Hf2Ti2Mn3Ir [Pmmm] by DFT (LDA) => mean density of states in a window of roughly ±0.4 eV centred on EF 0.967 states/eV per atom, spin polarization near the Fermi level -14.43 %, highest spin magnetic moment among all atomic sites 0.291 Bohr magnetons